Computed values

crystal & case & functional & remark & transport cross section at 100 eV [Å²] & transport cross section at 300 eV [Å²] & transport cross section at 1000 eV [Å²] & transport cross section at 3000 eV [Å²] \\
\hline
pair of neutral Mn and Ge atoms in vacuum & lowest-energy state found, classical scattering from the repulsive branch, as a function of c.m. collision energy & scalar-relativistic r2SCAN & not checked against measurements & 3.65 & 2.24 & 1.15 & 0.587 \\